Computed values

HfZrS$_2$Te$_2$ (Pm), ultrathin sheet, layer count 2 by PBE+D3(BJ) → cleavage energy E$_{cl}$ 0.46 J m-2
GeSiO$_4$(010) surface (P2$_1$/c), film 8.7 angstroms in thickness by DFT (PBEsol) (remark: doubtful: it includes the strain energy of another functional's geometry) → surface energy σ 1.21 J m-2
Zn$_2$HfO$_4$ (Fd$\bar{3}$m) by DFT (PBEsol) → theoretical density 7.666 g cm⁻³, ⟨d$_{NN}$⟩ 2.003 Å, unit cell dimension a 8.648 Å, average bond length from Hf to its 4 closest atoms 1.958 Å
LiLa2TaO6 (P21/c), (010) surface, 11.5 Å film by SevenNet-l3i5 (machine-learned potential) → surface energy σ 0.92 J m-2
zinc-blende AlAs (F$\bar{4}$3m), Mg$_\text{Al}$, sublattice concentration 1/16 by r2SCAN meta-GGA → unit cell dimension a 5.695 Å, average distance from the dopant site to its 4 nearest neighbors 2.566 Å, relative variation of the volume per atom 0.960 %
KHInBP$_2$O$_9$ (P$\bar{1}$) by DFT (PBE) → atomic volume 12.6 Å^3/atom
wurtzite AlN by r2SCAN meta-GGA → theoretical widest DOS gap near the Fermi level E$_F$ 4.937 eV, theoretical E$_{LUMO}$ − E$_{HOMO}$ 4.937 eV [measured: band gap = 6.2 eV (2H, 300 K)]
Cd$_3$Zn$_2$S$_5$(010) surface (Cm), film 4.0 angstroms in thickness by DFT (PBEsol) (remark: doubtful: it includes the strain energy of another functional's geometry) → surface energy σ 0.45 J m-2
In$_5$AlP$_6$ (Pm), Cd$_\text{In}$ (site 2 of 5), sublattice concentration 1/10 by MACE-MPA-0+D3(BJ) (machine-learned potential) → ΔE$_{sub}$ 0.37 eV
Pt$_3$CuAl$_8$ (Cmmm), Sn$_\text{Al}$ (next to 4 Pt), sublattice concentration 1/16 by DFT (PBEsol) → unit cell dimension a 8.349 Å, unit-cell parameter b 11.81 Å, lattice parameter c 4.176 Å, average distance from the dopant site to its 4 nearest neighbors 2.617 Å, relative variation of the volume per atom 1.884 %
BaAl$_4$ (I4/mmm), Zn$_\text{Al}$ (5-fold site), sublattice concentration 1/20 by r2SCAN meta-GGA → ΔE$_{sub}$ -0.14 eV
NaSbSeTe (R3m), Sb$_\text{Na}$[0], 28-atom cell, chemical potentials of the pure elements by SevenNet-l3i5 (machine-learned potential) → defect formation enthalpy ΔH$_f$ 1.77 eV